First-principles data

According to r²SCAN with semicore states, an O atom (bonded to 1 Ga and 2 Zn at 1.86 to 2.06 Å) in amorphous InGaZnO4 (a-InGaZnO4) (defect-free, quenched sample 4) (remark: such values missed their lab check; a learned potential made the glass) has a quadrupole coupling C_Q of ¹⁷O of 3.31 MHz.